Simulation summary

Q: What does DFT-r2SCAN give for the (20-1) surface of Ba2SrIrO6 in C2/m (ending in half a plane of Sr over BaO2)?
A: The surface energy per unit area is 1.05 J/m².

Task: estimate the r2SCAN+U result for the (010) surface plane of Ba2MnO3 in No. 15 (top layer 2 Ba, then 2 O).
Answer: surface energy per unit area 0.65 J/m²

Task: estimate the r2SCAN+rVV10 result for the (010) surface plane of K3GdAs2S8 in No. 15 (top layer a half layer of K, then KS2).
Answer: surface energy per unit area 0.33 J/m²

Q: What does DFT-r2SCAN give for the (010) surface plane of BaMoO3(SeO3) in No. 14 (top layer a half layer of O, then O, Mo, a half layer of O and Se)?
A: The surface energy per unit area is 0.50 J/m².

Task: estimate the DFT-r2SCAN result for the (011) surface of CaAlF5 in P21/c (ending in half a plane of F over F).
Answer: surface energy per unit area 0.63 J/m²

Q: What does DFT-r2SCAN give for the (100) surface plane of Rh2IrGa3 in No. 123 (top layer a half layer of Ga, then Rh2Ir)?
A: The surface energy per unit area is 1.50 J/m².

Task: estimate the DFT-r2SCAN result for the (010) surface of LuAlO3 in Pnma (ending in half a plane of LuO over O).
Answer: surface energy per unit area 2.51 J/m²

Task: estimate the DFT-r2SCAN result for the (001) surface plane of CrAl2 in No. 62 (top layer Al, then Cr).
Answer: surface energy per unit area 1.68 J/m²

Task: estimate the DFT-r2SCAN result for the (001) surface plane of BaRh2Ge4S6 in No. 61 (top layer GeS, then Ge).
Answer: surface energy per unit area 0.72 J/m²

Task: estimate the DFT-r2SCAN result for the (101) surface plane of SmPd2Ge2 in No. 139 (top layer a half layer of Sm, then Pd).
Answer: surface energy per unit area 1.35 J/m²

Task: estimate the r2SCAN+rVV10 result for the (001) surface plane of C4H14CdCl4N2 in No. 14 (top layer HCl, then H).
Answer: surface energy per unit area 0.25 J/m²

Q: What does DFT-r2SCAN give for the (110) surface of AgCrSnS4 in Imma (ending in half a plane of Ag over S)?
A: The surface energy per unit area is 0.53 J/m².

Task: estimate the DFT-r2SCAN result for the (101) surface plane of BaPdAuIn2 in No. 129 (top layer Au, then In).
Answer: surface energy per unit area 0.85 J/m²

Task: estimate the r2SCAN+U result for the (0001) surface of NiAs2O6 in P-31m (ending in half a plane of Ni over 3 O).
Answer: surface energy per unit area 0.94 J/m²

Q: What does r2SCAN+U give for the (100) surface plane of Ba2FeTaO6 in No. 225 (top layer a half layer of Ba2O2, then FeTaO4)?
A: The surface energy per unit area is 1.28 J/m².

Q: What does DFT-r2SCAN give for the (001) surface of Ba4InIr3O12 in C2/m (ending in half a plane of In over O)?
A: The surface energy per unit area is 1.09 J/m².

Task: estimate the r2SCAN+rVV10 result for the (0001) surface plane of Nb3Cl8 in No. 164 (top layer Cl, then 3 Cl).
Answer: surface energy per unit area 0.14 J/m²

Q: What does r2SCAN+rVV10 give for the (105) surface plane of Ca5Se4S in No. 71 (top layer Ca5Se4S, then Ca5Se4S)?
A: The surface energy per unit area is 0.57 J/m².

Task: estimate the r2SCAN+rVV10 result for the (10-11) surface plane of BaMg2Sb2 in No. 164 (top layer Mg, then Sb).
Answer: surface energy per unit area 0.50 J/m²

Task: estimate the DFT-r2SCAN result for the (10-10) surface plane of Cu2Al3 in No. 164 (top layer a half layer of Al, then CuAl).
Answer: surface energy per unit area 1.20 J/m²

Q: What does r2SCAN+rVV10 give for the (110) surface of Ba3TiS5 in I4/mcm (ending in half a plane of Ba2S2 over Ba)?
A: The surface energy per unit area is 0.78 J/m².

Task: estimate the DFT-r2SCAN result for the (10-11) surface of MnBe2 in P63/mmc (ending in half a plane of Be over 2 Be).
Answer: surface energy per unit area 2.82 J/m²

Q: What does r2SCAN+rVV10 give for the (100) surface of Gd3CI3 in P21/m (ending in 2 I over Gd)?
A: The surface energy per unit area is 0.31 J/m².

Q: What does r2SCAN+rVV10 give for the (130) surface plane of ZrS3 in No. 63 (top layer S, then S (out of ZrS), Zr (out of ZrS), S and S)?
A: The surface energy per unit area is 0.41 J/m².

Q: What does DFT-r2SCAN give for the (112) surface plane of Y2AgAu3Al4 in No. 115 (top layer AuAl, then Y2AgAuAl2)?
A: The surface energy per unit area is 1.23 J/m².

Q: What does DFT-r2SCAN give for the (001) surface of BaPd2O3 in I41/amd (ending in half a plane of Pd over BaO3)?
A: The surface energy per unit area is 1.53 J/m².

Task: estimate the DFT-r2SCAN result for the (001) surface plane of La4N2Se2S in No. 12 (top layer Se, then La).
Answer: surface energy per unit area 0.55 J/m²

Task: estimate the DFT-r2SCAN result for the (110) surface plane of BaNi2Ge2 in No. 139 (top layer a half layer of BaGe2, then 2 Ni).
Answer: surface energy per unit area 1.10 J/m²

Q: What does DFT-r2SCAN give for the (11-3) surface of NaPr2IrO6 in P21/c (ending in O over 2 O)?
A: The surface energy per unit area is 1.12 J/m².

Task: estimate the r2SCAN+rVV10 result for the (001) surface of Pr6RuBr10 in P-1 (ending in Br over Br, Br and Pr).
Answer: surface energy per unit area 0.17 J/m²

Q: What does DFT-r2SCAN give for the (010) surface plane of CuMg2(PO4)2 in No. 2 (top layer a half layer of Cu, then O)?
A: The surface energy per unit area is 0.84 J/m².

Task: estimate the DFT-r2SCAN result for the (110) surface plane of antifluorite Be2C (top layer a half layer of Be2C, then Be2C).
Answer: surface energy per unit area 2.13 J/m²